Simulation summary

Crystal  Case  Functional  Remark  Average length of the bonds undergoing the stretching vibration [Å]  Interatomic force constant along the bond axis, from the Cartesian Hessian [eV/Å²]  Portion of the band attributable to the stated motion [%]
low-cristobalite SiO$_{2}$(101) (single-silanol coverage: 4.9 nm⁻²)  band of the Si-O stretch of OH bonded to Si (the higher in wavenumber of 2 such; 3 modes per cell) at the reacting site after the step O-SiMe3* + Sn(NMe2)4 → O-Sn(NMe2)3* + SiMe3(NMe2) (earlier: SiMe3(NMe2) binds at O-H and loses NMe2 as HNMe2), 1.6 nm² cell  r2SCAN+rVV10  the product may have lower forms  1.612  28.0  51